Q: What does DD-PBE0 give for substitutional F at the O site in amorphous InGaZnO$_4$ (O site with d(O–Ga) = 1.82 Å, d(O–Zn) = 2.01 Å, d(O–In) = 2.11 Å in the defect-free cell) (remark: a learned potential made the glass; not checked against measurements; one site in one model)?
A: The reaction energy of filling the O vacancy (negative if favourable) (from ½F2, charge 0 when empty and +1 when filled, Fermi level at the conduction band minimum) is -3.72 eV and the reaction energy of filling the O vacancy (negative if favourable) (from ½F2, charge +2 when empty and +1 when filled, Fermi level at the conduction band minimum) is -4.93 eV.